Computed values

Q: What does r²SCAN+rVV10 give for Pd₂PTe₂ (P6₃/mmc)?
A: The D_calc is 7.98 g/cm^3.

Task: estimate the r²SCAN+U result for NiZrF₆ (Fm3̄m).
Answer: D_calc 3.41 g/cm^3

Q: What does r2SCAN give for Nb₂Ge (P4/nmm) (remark: elastically unstable)?
A: The D_calc is 8.32 g/cm^3.

As measured, CuNb2O6 (phase not stated) has a density of 5.6 g/cm³.
Q: What does r2SCAN give for CuNb₂O₆ (C2/m)?
A: The D_calc is 5.27 g/cm^3.

Q: What does r2SCAN give for Ag₂ZrF₇ (C2/c) (remark: elastically unstable)?
A: The D_calc is 6.08 g/cm^3.

Q: What does r2SCAN give for Ba2Pd4ZnIn3 (P-4m2)?
A: The D_calc is 7.69 g/cm^3.

Task: estimate the r2SCAN result for LaRh2Al3 (Cmcm).
Answer: D_calc 6.39 g/cm^3

Task: estimate the r2SCAN result for NaSn₅ (P4̄2₁m).
Answer: D_calc 5.68 g/cm^3

Q: What does r2SCAN give for Fe₅ZnAl₂ (I4/mmm)?
A: The D_calc is 6.67 g/cm^3.

Task: estimate the r2SCAN result for BaCu₄O₄ (P4/nbm).
Answer: D_calc 5.68 g/cm^3

Task: estimate the r2SCAN result for PbOsO₃ (Fd3̄m).
Answer: D_calc 10.7 g/cm^3

Q: What does r²SCAN+U give for Ba₂Ti₅O₉ (Pmm2)?
A: The D_calc is 5.49 g/cm^3.

Task: estimate the r2SCAN result for (NH₄)₃Al₂(PO₄)₃ (C2/c).
Answer: D_calc 2.33 g/cm^3

Q: What does r2SCAN give for CuGa₈ (I4/mmm)?
A: The D_calc is 6.87 g/cm^3.

Q: What does r2SCAN give for Sr₂AgGa₇ (P4̄m2)?
A: The D_calc is 6.09 g/cm^3.

Task: estimate the r2SCAN result for MgHf₂ZrIr₄ (R3̄m) (remark: elastically unstable).
Answer: D_calc 15.1 g/cm^3